First-principles data

The (010) face of SrLaO4 (#8) (t_film = 10.1 Å) was studied in r2SCAN, where its mean density of states in a window of roughly ±0.2 eV centred on EF equals 1.169 states/eV per atom.
The (10-10) surface of Sc6Zr2Ag (P-62m) (14.6 Å film) was studied in WC, where its mean density of states in a window of roughly ±0.2 eV centred on EF equals 1.477 states/eV per atom.
A 2D form of TaWMo3S10 (#8) (1 ML) was studied in HSE12s, where its mean density of states in a window of roughly ±0.2 eV centred on EF equals 0.170 states/eV per atom.
The (10-10) surface of Sr6RhSb2 (P-62m) (15.0 Å film) was studied in HSE06 (remark: doubtful), where its mean density of states in a window of roughly ±0.2 eV centred on EF equals 0.386 states/eV per atom.